harmonic transition-state theory on optB88-vdW//rev-vdW-DF2 predicts that the splitting of surface-bound SiH4 into adsorbed SiH3 and one hydrogen adatom on the silicon-terminated (10-12) face of NbSi2 precovered with 16.9 niobium atoms per square nanometer (surface cell area 1.53 nm²) (remark: the same calculation in rev-vdW-DF2 missed its lab check on clean surfaces' barriers; the surface itself rearranges; the layer rearranges into a lower form than its reference; an adsorbed state may be short-lived; it may split as it lands; counts from the reactant's rearranged layer; the layer is metastable) has a log10 of the forward rate constant in s⁻¹ (200 °C) of 12.9, a log10 of the forward rate constant in s⁻¹ (300 °C) of 12.9 and a log10 of the forward rate constant in s⁻¹ (400 °C) of 12.9.
harmonic transition-state theory on optB88-vdW//rev-vdW-DF2 predicts that the surface reaction Rh(CH2CHCH2)(CO)2_ads → Rh(CH2CHCH2)(CO)_ads + CO_ads on Rh(211) with a H precoverage of 11.2 × 10¹⁴ atoms/cm² (surface cell area 1.07 nm²) (remark: the same calculation in rev-vdW-DF2 missed its lab check on clean surfaces' barriers; may be too fast, as any rise to the separated fragments isn't counted) has a log10 of the forward rate constant in s⁻¹ (200 °C) of 10.6, a log10 of the forward rate constant in s⁻¹ (300 °C) of 11.0, a log10 of the forward rate constant in s⁻¹ (400 °C) of 11.3 and a log10 of the reaction probability per collision from the gas (300 °C, if the layer doesn't block it) of 0.0.
harmonic transition-state theory on rev-vdW-DF2 predicts that CH3CH(CH3)OH* → CH3CH(CH3)O* + H* on Mo(110) already carrying 2.9 × 10¹⁴ (CH3)3CN/cm² (surface cell area 1.75 nm²) (remark: this method missed its lab check on clean surfaces' barriers; may be too fast, as any rise to the separated fragments isn't counted) has a log10 of the forward rate constant in s⁻¹ (200 °C) of 11.7, a log10 of the forward rate constant in s⁻¹ (300 °C) of 11.8 and a log10 of the forward rate constant in s⁻¹ (400 °C) of 11.8.
harmonic transition-state theory on r2SCAN+rVV10//rev-vdW-DF2 predicts that CHCNH* → CHCN* + H* on η2-CuAl(001) (Al/Cu-terminated, axis convention b < c < a) (remark: the same calculation in rev-vdW-DF2 missed its lab check on barriers) has a log10 of the forward rate constant in s⁻¹ (200 °C) of 4.9, a log10 of the forward rate constant in s⁻¹ (300 °C) of 6.3, a log10 of the forward rate constant in s⁻¹ (400 °C) of 7.3 and a log10 of the backward rate constant in s⁻¹ (300 °C, per site at unit coverages) of 3.1.
harmonic transition-state theory on RPBE//rev-vdW-DF2 gives breakdown of Al(C2H5)3Cl already adsorbed on Al/Ru-terminated RuAl(110) into Al(C2H5)2Cl* and C2H5* (remark: a bond is so stretched that an adsorbate may be little more than its pieces) a log10 of the forward rate constant in s⁻¹ (200 °C) of 9.4, a log10 of the forward rate constant in s⁻¹ (300 °C) of 10.0 and a log10 of the forward rate constant in s⁻¹ (400 °C) of 10.4.
harmonic transition-state theory on rev-vdW-DF2 predicts that the reaction Ni(CH2CHCH2)(Cp)* → Ni(cyclo[CCHCHCHCH])(CH2CHCH2)* + H* on Ni-terminated δ-Ni2Si(100) (axes b < a < c) precovered with 13.4 Si per nm² (surface cell area 1.05 nm²) (remark: this method missed its lab check on clean surfaces' barriers; the surface itself rearranges; DFT didn't follow the whole path; may be too fast, as any rise to the separated fragments isn't counted) has a log10 of the forward rate constant in s⁻¹ (200 °C) of 2.4, a log10 of the forward rate constant in s⁻¹ (300 °C) of 4.2, a log10 of the forward rate constant in s⁻¹ (400 °C) of 5.5 and a log10 of the reaction probability per collision from the gas (300 °C) of 0.0.
harmonic transition-state theory on r2SCAN+rVV10//rev-vdW-DF2 predicts that the reaction Al(C2H5)(EtCp)* → Al(C2H5)* + (EtCp)* on Al-terminated NiAl(100) (remark: the same calculation in rev-vdW-DF2 missed its lab check on barriers; an adsorbate's ring lies on the surface, and has nearly left its metal; no saddle, as the path falls straight to the products) has a log10 of the forward rate constant in s⁻¹ (200 °C) of 13.0, a log10 of the forward rate constant in s⁻¹ (300 °C) of 13.1 and a log10 of the forward rate constant in s⁻¹ (400 °C) of 13.1.
harmonic transition-state theory on optB88-vdW//rev-vdW-DF2 predicts that Si2Cl6* → 2 SiCl3* on mixed Ni/Si-terminated NiSi(111) with 1.7 CH2CHCH2/nm² preadsorbed (surface cell area 1.16 nm²) (remark: the same calculation in rev-vdW-DF2 missed its lab check on clean surfaces' barriers; the layer rearranges into a higher form than its reference, and a lower one may exist; DFT didn't follow the whole path; may be too fast, as any rise to the separated fragments isn't counted) has a log10 of the forward rate constant in s⁻¹ (200 °C) of -0.6, a log10 of the forward rate constant in s⁻¹ (300 °C) of 1.6, a log10 of the forward rate constant in s⁻¹ (400 °C) of 3.2 and a log10 of the reaction probability per collision from the gas (300 °C, if the layer doesn't block it) of -8.5.
harmonic transition-state theory on r2SCAN+rVV10//rev-vdW-DF2 gives the reaction Ir(CH2CHCH2)* → Ir(CH2CHCH)* + H* on Si-terminated IrSi(011) (axes b < a < c) precovered with 2.5 Cl per nm² (1.57 nm² cell) (remark: the same calculation in rev-vdW-DF2 missed its lab check on clean surfaces' barriers; the barrier may be too low, as DFT didn't follow the whole path) a log10 of the forward rate constant in s⁻¹ (200 °C) of -6.8, a log10 of the forward rate constant in s⁻¹ (300 °C) of -3.2, a log10 of the forward rate constant in s⁻¹ (400 °C) of -0.7 and a log10 of the backward rate constant in s⁻¹ (300 °C, per site at unit coverages) of 0.0.
harmonic transition-state theory on r2SCAN+rVV10//rev-vdW-DF2 predicts that the reaction Ti(N(CH3)2)3(Cp)* → Ti(cyclo[CCHCHCHCH])(N(CH3)2)3* + H* on Si-terminated C54-TiSi2(111) precovered with 4.4 I per nm² (1.82 nm² cell) (remark: the same calculation in rev-vdW-DF2 missed its lab check on clean surfaces' barriers; the layer rearranges into a higher form than its reference, and a lower one may exist; may be too fast, as any rise to the separated fragments isn't counted) has a log10 of the forward rate constant in s⁻¹ (200 °C) of -0.4, a log10 of the forward rate constant in s⁻¹ (300 °C) of 1.5, a log10 of the forward rate constant in s⁻¹ (400 °C) of 2.9 and a log10 of the reaction probability per collision from the gas (300 °C, if the layer doesn't block it) of -11.8.
harmonic transition-state theory on r2SCAN+rVV10//rev-vdW-DF2 predicts that the reaction AlH3(N(CH3)3)* → AlH3* + N(CH3)3* on Al/Ir-terminated IrAl(110) precovered with 2.9 CH2CHCH2 per nm² (1.02 nm² cell) (remark: the same calculation in rev-vdW-DF2 missed its lab check on clean surfaces' barriers; a bond is so stretched that an adsorbate may be little more than its pieces; the barrier may be far too high, as the path may not begin at the reactant's lowest pose; only an estimate, as no saddle converged; may be too fast, as any rise to the separated fragments isn't counted) has a log10 of the forward rate constant in s⁻¹ (200 °C) of 4.6, a log10 of the forward rate constant in s⁻¹ (300 °C) of 6.2 and a log10 of the forward rate constant in s⁻¹ (400 °C) of 7.3.
harmonic transition-state theory on RPBE//rev-vdW-DF2 predicts that the reaction Ru(CH3)Cp(CO)2* → Ru(cyclo[CCHCHCHCH])(CH3)(CO)2* + H* on Ru(0001) precovered with 10.1 H per nm² (1.59 nm² cell) (remark: the search may have missed a lower arrangement of the layer; may be too fast, as any rise to the separated fragments isn't counted) has a log10 of the forward rate constant in s⁻¹ (200 °C) of 7.0, a log10 of the forward rate constant in s⁻¹ (300 °C) of 8.1, a log10 of the forward rate constant in s⁻¹ (400 °C) of 8.8 and a log10 of the reaction probability per collision from the gas (300 °C, if the layer doesn't block it) of -11.4.